DFT results

1. Ru(0001), with a quarter layer of O in hcp hollows (2×2), surface Ru atom (bonded to O and 9 Ru, and to Ru of the adsorbate; 1.1 Å below the adsorbate-free surface's top heavy atom; one of 2 alike) beside intact adsorbed (benzene)(1,3-cyclohexadiene)ruthenium, coverage 0.99 per nm²: PBEsol ΔSCF on r²SCAN+rVV10 geometries (remark: its lab check passed, but had no case like this; partly dissociated, with a bond stretched by over 18%; at best metastable, as a reacted form is lower) Ru 3d5/2 BE (vs. E_F, one-point calibration to experiment) 280.06 eV, Ru 3d5/2 chemical shift referenced to the substrate's own Ru 3d5/2 line 0.07 eV